Computed values

Ta2W2CN3 [P3m1, trigonal] | MACE-MPA-0 (machine-learned potential) | elastic constant C44 84.77 GPa
InGaAlAs3 [P3m1, trigonal] | MACE-MPA-0+D3(BJ) (machine-learned potential) | elastic constant C44 23.16 GPa | Poisson's ratio (Hill average) 0.321 | Vickers hardness (empirical estimate) 4.145 GPa | longitudinal speed of sound in a polycrystal 4.606 km/s | transverse speed of sound in a polycrystal 2.365 km/s | elastic Debye temperature 271.1 K
MnFe2 [P-3m1, trigonal] | SevenNet-l3i5 (machine-learned potential) | elastic constant C44 52.79 GPa
Ni2AuSn [Fm-3m, cubic] | GGA-PBEsol | elastic constant C44 75.37 GPa
Au2In3Sn [R3m] | PET-OMAD-S (machine-learned potential) | elastic constant C44 12.51 GPa
Cd2SSe [P3m1] | Stillinger-Weber (force field) | elastic constant C44 33.44 GPa | Poisson's ratio (Hill average) 0.240 | longitudinal speed of sound in a polycrystal 4.448 km/s | transverse speed of sound in a polycrystal 2.602 km/s | elastic Debye temperature 289.1 K
ScInN2 [P3m1, trigonal] | PET-MAD-S 1.6 (machine-learned potential) | elastic constant C44 53.78 GPa | Poisson's ratio (Hill average) 0.340 | longitudinal speed of sound in a polycrystal 6.131 km/s | transverse speed of sound in a polycrystal 3.017 km/s | elastic Debye temperature 409.3 K
TiNiSi4 [P4/mmm, tetragonal] | MACE-MPA-0 (machine-learned potential) | elastic constant C44 89.95 GPa | Poisson's ratio (Hill average) 0.276 | longitudinal speed of sound in a polycrystal 7.517 km/s | transverse speed of sound in a polycrystal 4.183 km/s | elastic Debye temperature 564.0 K
MgZnO2 [P-4m2, tetragonal] | WC | elastic constant C44 65.38 GPa | Poisson's ratio (Hill average) 0.373 | longitudinal speed of sound in a polycrystal 6.545 km/s | transverse speed of sound in a polycrystal 2.949 km/s | elastic Debye temperature 432.6 K
In3Ga4AlSe8 [P3m1, trigonal] | PET-OMat-S+D3(BJ) (machine-learned potential) | elastic constant C44 9.67 GPa
Hf2TaC3 [P-3m1, trigonal] | SevenNet-l3i5 (machine-learned potential) | elastic constant C44 185.3 GPa | Poisson's ratio (Hill average) 0.239 | longitudinal speed of sound in a polycrystal 6.107 km/s | transverse speed of sound in a polycrystal 3.578 km/s | elastic Debye temperature 514.5 K
Ga13C2 [R-3m, rhombohedral] | PET-MAD-S 1.6 (machine-learned potential) | elastic constant C44 30.68 GPa | Poisson's ratio (Hill average) 0.277 | longitudinal speed of sound in a polycrystal 4.738 km/s | transverse speed of sound in a polycrystal 2.631 km/s | elastic Debye temperature 324.3 K
BaCu2PAs [I4mm] | PET-MAD-S 1.6 (machine-learned potential) | elastic constant C44 34.32 GPa | Poisson's ratio (Hill average) 0.302 | longitudinal speed of sound in a polycrystal 4.109 km/s | transverse speed of sound in a polycrystal 2.186 km/s | elastic Debye temperature 268.0 K
Hf2RuNi [P4/mmm, tetragonal] | PET-OMat-S (machine-learned potential) | elastic constant C44 58.58 GPa | Poisson's ratio (Hill average) 0.344 | longitudinal speed of sound in a polycrystal 4.341 km/s | transverse speed of sound in a polycrystal 2.115 km/s | elastic Debye temperature 277.6 K
InAlO3 [R3c, rhombohedral] | SevenNet-0 (machine-learned potential) | elastic constant C44 71.95 GPa | Poisson's ratio (Hill average) 0.284 | longitudinal speed of sound in a polycrystal 6.722 km/s | transverse speed of sound in a polycrystal 3.692 km/s | elastic Debye temperature 558.5 K
Sn4S5Se3 [R3m, rhombohedral] | GGA-PBE | elastic constant C44 19.33 GPa | Poisson's ratio (Hill average) 0.237 | longitudinal speed of sound in a polycrystal 3.730 km/s | transverse speed of sound in a polycrystal 2.190 km/s | elastic Debye temperature 244.4 K | hole mass (harmonic mean over directions) 0.759 m_e
AuGaGeTe4 [I-4, tetragonal] | MACE-MPA-0 (machine-learned potential) | elastic constant C44 18.34 GPa | highest zone-centre vibration of the computed cell 194.1 cm⁻¹
In2Ga2SSe3 [P3m1, trigonal] | PET-OMat-S+D3(BJ) (machine-learned potential) | elastic constant C44 8.01 GPa
Al5As3Sb2 [R3m, rhombohedral] | MACE-MPA-0 (machine-learned potential) | elastic constant C44 25.43 GPa | highest zone-centre vibration of the computed cell 343.4 cm⁻¹
Mo4S7Se [P3m1] | PET-OMat-S+D3(BJ) (machine-learned potential) | elastic constant C44 13.51 GPa
FePt2Hg [P4/mmm, tetragonal] | SevenNet-0 (machine-learned potential) | elastic constant C44 4.17 GPa | Poisson's ratio (Hill average) 0.451 | longitudinal speed of sound in a polycrystal 3.001 km/s | transverse speed of sound in a polycrystal 0.899 km/s | elastic Debye temperature 120.6 K
Hg2AsI [R3m] | PET-OMAD-S (machine-learned potential) | elastic constant C44 1.90 GPa | Poisson's ratio (Hill average) 0.391
Y2Sc2InN5 [I4/mmm, tetragonal] | PET-OMat-S (machine-learned potential) | elastic constant C44 113.9 GPa | Poisson's ratio (Hill average) 0.221
HfWVC3 [P3m1, trigonal] | PET-OMAD-S (machine-learned potential) | elastic constant C44 209.8 GPa